At the HSE level, In_As close to the HfO2–InAs(001) interface, InAs In-terminated (8.2 Å into the InAs from interface 1, the upper cation-terminated (001) face of InAs against HfO2, at a site bonded to 4 In) (remark: one site in one model; not converged with the cell's size; this method missed its lab check) shows an effective Hubbard correlation energy U of the defect at charge +1 of 0.23 eV.
At the HSE level, oxygen interstitial close to the amorphous HfO2/amorphous In2O3 interface (0.3 Å into the amorphous HfO2 from interface 2, bonded to 1 Hf + 2 O at charge +2, bonded to 3 Hf at charge -2) (remark: one site in one model; includes a wider rearrangement of the stack; not converged with the cell's size; its depth differs with its charge; this method missed its lab check) shows an effective Hubbard correlation energy U of the defect at charge -1 of -0.68 eV.
At the r²SCAN level, a near-interface V_Si at SiO2/4H-SiC(11-20) (5.3 Å into the 4H-SiC from interface 1, at a site bonded to 4 C) (remark: one site in one model; the same calculation in HSE06 missed its lab check) shows an effective Hubbard correlation energy U of the defect at charge -2 of 0.39 eV and an effective Hubbard correlation energy U of the defect at charge -3 of 0.52 eV.
According to HSE, interstitial H near the interface of SiO2 on Si0.75Ge0.25(110) strained to Si (1.3 Å into the amorphous SiO2 from interface 1, bonded to 1 O at charge +1, bonded to 1 Si at charge -1) (remark: one site in one model; its rebonding leaves an atom further out short of a bond; this method missed its lab check) has an effective Hubbard correlation energy U of the defect at charge 0 of -0.41 eV.
At the TASK level, an O vacancy near the interface of Al2O3 on In-terminated InP(001) (3.5 Å into the amorphous Al2O3 from interface 1, the upper cation-terminated (001) face of InP against Al2O3, at a site bonded to 3 Al) (remark: one site in one model; includes a wider rearrangement of the stack; a lower structure may be missing; the same calculation in HSE06 missed its lab check) shows an effective Hubbard correlation energy U of the defect at charge +1 of -1.95 eV.
According to HSE06+D3(BJ), interstitial H near the interface of amorphous Al2O3 on SnO(001) (0.2 Å into the SnO from interface 1, bonded to 1 O at charge +1, bonded to 1 Sn at charge -1) (remark: one site in one model; this method missed its lab check) has an effective Hubbard correlation energy U of the defect at charge 0 of -2.18 eV.
According to r²SCAN, Ga-vacancy defect near the interface of a pseudomorphically strained Al0.25Ga0.75N epilayer on GaN(0001) (4.2 Å into the GaN from interface 2, the N face, (000-1), of GaN against Al0.25Ga0.75N, at a site bonded to 4 N) (remark: one site in one model; the defect moves or rebonds away from this site; a broken-symmetry spin state; the same calculation in HSE06 missed its lab check) has an effective Hubbard correlation energy U of the defect at charge +1 of 0.11 eV.
At the HISS level, vacant O site near the junction of Al2O3 with the (001) surface of Si (2.3 Å into the amorphous Al2O3 from interface 2, the lower (001) face of Si against Al2O3, at a site bonded to 3 Al) (remark: one site in one model; includes a wider rearrangement of the stack; not converged with the cell's size; a lower structure may be missing; the same calculation in HSE06 missed its lab check) shows an effective Hubbard correlation energy U of the defect at charge +1 of 0.56 eV.
At the HISS level, V_Ga near the interface of SiO2 on the polar faces of GaN (3.3 Å into the GaN from interface 1, the Ga face, (0001), of GaN against SiO2, at a site bonded to 4 N) (remark: one site in one model; the defect moves or rebonds away from this site; not converged with the cell's size; the same calculation in HSE06 missed its lab check) shows an effective Hubbard correlation energy U of the defect at charge +3 of 0.89 eV.
At the HSE level, near-interface V_N, Si3N4 on the polar faces of GaN (2.2 Å into the amorphous Si3N4 from interface 2, the N face, (000-1), of GaN against Si3N4, at a site bonded to 3 Si) (remark: one site in one model; not converged with the cell's size; this method missed its lab check) shows an effective Hubbard correlation energy U of the defect at charge 0 of 0.50 eV.
At the HISS level, an interstitial H defect in the near-interface region of model 2 of the SiO2/Si(001) stack (0.1 Å into the Si from interface 1, bonded to 2 Si at charge +1, bonded to 1 Si at charge -1) (remark: one site in one model; includes a wider rearrangement of the stack; its rebonding leaves an atom further out short of a bond; its depth differs with its charge; the same calculation in HSE06 missed its lab check) shows an effective Hubbard correlation energy U of the defect at charge 0 of -0.04 eV.
At the TASK level, V_Ga near the interface of SiO2 on the polar faces of Al0.25Ga0.75N (5.8 Å into the Al0.25Ga0.75N from interface 1, the metal face, (0001), of Al0.25Ga0.75N against SiO2, at a site bonded to 4 N) (remark: one site in one model; the defect moves or rebonds away from this site; includes a wider rearrangement of the stack; not converged with the cell's size; an unsure charge correction; a broken-symmetry spin state; the same calculation in HSE06 missed its lab check) shows an effective Hubbard correlation energy U of the defect at charge +2 of -1.82 eV.
At the r²SCAN level, oxygen interstitial close to the amorphous HfO2/amorphous Al2O3 interface (0.9 Å into the amorphous Al2O3 from interface 2, bonded to 2 O at charge +2, bonded to 2 Al + 2 Hf at charge -2) (remark: one site in one model; includes a wider rearrangement of the stack; the defect moves or rebonds away from this site; not converged with the cell's size; its depth differs with its charge; the same calculation in HSE06 missed its lab check) shows an effective Hubbard correlation energy U of the defect at charge 0 of 1.10 eV.
At the HSE level, O-vacancy defect near the interface of an amorphous La2O3 film on amorphous SiO2 (2.4 Å into the amorphous La2O3 from interface 1, at a site bonded to 3 La) (remark: one site in one model; a lower structure may be missing; this method missed its lab check) shows an effective Hubbard correlation energy U of the defect at charge +1 of 0.67 eV.
At the TASK level, a gallium vacancy near the interface of Al2SiO5 with the (0001) surface of GaN (0.8 Å into the GaN from interface 1, the Ga face, (0001), of GaN against Al2SiO5, at a site bonded to 3 N + 1 O) (remark: one site in one model; the defect moves or rebonds away from this site; includes a wider rearrangement of the stack; not converged with the cell's size; a broken-symmetry spin state; the same calculation in HSE06 missed its lab check) shows an effective Hubbard correlation energy U of the defect at charge +1 of -0.70 eV.
According to HSE, a Si vacancy near the Si3N4/Si(001) interface (9.3 Å into the Si from interface 1, at a site bonded to 4 Si) (remark: one site in one model; a nearby site is lower; a lower state of another sort isn't counted; the defect moves or rebonds away from this site; the carrier is trapped on other atoms nearby; this method missed its lab check) has an effective Hubbard correlation energy U of the defect at charge -1 of 0.42 eV.
At the TASK level, H interstitial near the interface between HfO2 and Ga-terminated GaAs(001) (5.4 Å into the GaAs from interface 2, the lower cation-terminated (001) face of GaAs against HfO2, bonded to 1 As + 1 Ga at charge +1, bonded to 1 Ga at charge -1) (remark: one site in one model; its depth differs with its charge; the same calculation in HSE06 missed its lab check) shows an effective Hubbard correlation energy U of the defect at charge 0 of -0.79 eV.
At the HSE level, In_Hf near the a-HfO2/a-In3GaZn2O8 interface (0.7 Å into the amorphous HfO2 from interface 2, at a site bonded to 8 O) (remark: one site in one model; includes a wider rearrangement of the stack; involves a charge at which the stack's own anions bond to each other; this method missed its lab check) shows an effective Hubbard correlation energy U of the defect at charge 0 of -0.26 eV.
According to TASK, H interstitial near the interface of a-Al2O3 and the (-201) face of β-phase Ga2O3 (4.2 Å into the amorphous Al2O3 from interface 2, bonded to 1 O at charge +1, bonded to 2 Al at charge -1) (remark: one site in one model; its depth differs with its charge; the same calculation in HSE06 missed its lab check) has an effective Hubbard correlation energy U of the defect at charge 0 of -3.42 eV.
At the HSE level, a Si vacancy near the interface of SiO2 on relaxed Si0.25Ge0.75(001) (2.4 Å into the Si0.25Ge0.75 from interface 1, at a site bonded to 2 Ge + 2 Si) (remark: one site in one model; includes a wider rearrangement of the stack; not converged with the cell's size; this method missed its lab check) shows an effective Hubbard correlation energy U of the defect at charge -1 of 0.25 eV.
At the r²SCAN level, interstitial H near the pseudomorphic In0.5Ga0.5As/InP(001) interface (7.0 Å into the InP from interface 1, bonded to 1 P at charge +1, bonded to 1 In at charge -1) (remark: one site in one model; its depth differs with its charge; the same calculation in HSE06 missed its lab check) shows an effective Hubbard correlation energy U of the defect at charge 0 of -0.58 eV.
According to TASK, an In DB (neighbors: 2 P, 1 O) near the HfO2/InP(001) interface (In-terminated InP) (1.0 Å into the InP from interface 2, the lower cation-terminated (001) face of InP against HfO2) (remark: one site in one model; the carrier is trapped on other atoms nearby; a charge may be bound only by the small cell; the same calculation in HSE06 failed its lab check on Si and SiC) has an effective Hubbard correlation energy U of the defect at charge 0 of -0.31 eV.
At the r²SCAN level, N_O near the a-SiO2/a-InGaZnO4 interface (1.3 Å into the amorphous InGaZnO4 from interface 1, at a site bonded to 1 Ga + 2 In) (remark: one site in one model; includes a wider rearrangement of the stack; not converged with the cell's size; the same calculation in HSE06 missed its lab check) shows an effective Hubbard correlation energy U of the defect at charge +2 of 0.15 eV and an effective Hubbard correlation energy U of the defect at charge +1 of -0.68 eV.
At the TASK level, a gallium vacancy near the interface of HfO2 with the (0001) surface of GaN (6.1 Å into the GaN from interface 1, the Ga face, (0001), of GaN against HfO2, at a site bonded to 4 N) (remark: one site in one model; the defect moves or rebonds away from this site; a broken-symmetry spin state; the same calculation in HSE06 missed its lab check) shows an effective Hubbard correlation energy U of the defect at charge +2 of -0.48 eV and an effective Hubbard correlation energy U of the defect at charge +1 of -0.02 eV.
At the r²SCAN level, an interstitial O2 molecule in amorphous In-Ga oxide (In:Ga = 1:5) (at a site beside a void where it rests at charge 0 as a triplet O2 molecule, with O bonded to no metal, and O bonded to no metal) (remark: a learned potential made the glass; not checked against measurements, and a related check on crystals missed; one site in one model) shows an effective correlation energy U of 0.60 eV.
According to r2SCAN+rVV10, a near-interface oxygen interstitial in a-HfO2/ML-MoS2 (0.1 Å into the monolayer MoS2 from interface 1, bonded to 1 S at charge 0, bonded to 1 H + 1 Hf at charge -2) (remark: one site in one model; the defect moves or rebonds away from this site; the same calculation in HSE06 missed its lab check) has an effective Hubbard correlation energy U of the defect at charge -1 of -1.13 eV.
According to r²SCAN, interstitial hydrogen close to the interface of a HfO2/SiO2 bilayer on (001)-oriented Si0.75Ge0.25 biaxially strained to the Si lattice constant (0.1 Å into the Si0.75Ge0.25 from interface 1, the upper (001) face of Si0.75Ge0.25 against SiO2, bonded to 1 Ge + 1 Si at charge +1, bonded to 1 Si at charge -1) (remark: one site in one model; the same calculation in HSE06 missed its lab check) has an effective Hubbard correlation energy U of the defect at charge 0 of 0.22 eV.
At the TASK level, an O vacancy near the amorphous SiO2/β-Ga2O3(-201) interface (1.0 Å into the β-Ga2O3 from interface 1, at a site bonded to 3 Ga) (remark: one site in one model; the same calculation in HSE06 missed its lab check) shows an effective Hubbard correlation energy U of the defect at charge +1 of -0.20 eV.
At the r²SCAN level, interstitial H near the interface of Al2O3 on cation-terminated In0.5Ga0.5As(001) (0.6 Å into the amorphous Al2O3 from interface 1, the upper cation-terminated (001) face of In0.5Ga0.5As against Al2O3, bonded to 1 O at charge +1, bonded to 1 O at charge -1) (remark: one site in one model; includes a wider rearrangement of the stack; the H stays a proton, with its electrons on the stack's own atoms; not converged with the cell's size; the same calculation in HSE06 missed its lab check) shows an effective Hubbard correlation energy U of the defect at charge 0 of -0.92 eV.
According to DD-PBE0, one N atom replacing one O atom in amorphous Ga-Zn oxide (Ga:Zn atomic ratio 5:1) (at an O site originally bonded to Ga at 1.84 Å, Ga at 1.86 Å, Ga at 2.01 Å) (remark: a learned potential made the glass; not checked against measurements, and a related check on crystals missed; a single hole may be bound too weakly; one site in one model; may include the glass's own relaxation; includes a lasting rearrangement of the glass) has an effective correlation energy U of 0.90 eV.
According to r²SCAN, a Si vacancy near the interface of a ZrO2/SiO2 stack on Si(001) (1.7 Å into the Si from interface 1, the upper (001) face of Si against SiO2, at a site bonded to 4 Si) (remark: one site in one model; a nearby site is lower; a lower state of another sort isn't counted; includes a wider rearrangement of the stack; not converged with the cell's size; the same calculation in HSE06 missed its lab check) has an effective Hubbard correlation energy U of the defect at charge -1 of 1.03 eV.
According to r²SCAN, interstitial C near the interface of amorphous Al2O3 on amorphous InGa3Zn2O8 (0.8 Å into the amorphous InGa3Zn2O8 from interface 2, bonded to 1 Ga + 2 O at charge +2, bonded to 1 Ga + 1 In + 1 O at charge 0) (remark: one site in one model; includes a wider rearrangement of the stack; the same calculation in HSE06 missed its lab check) has an effective Hubbard correlation energy U of the defect at charge +1 of -1.01 eV.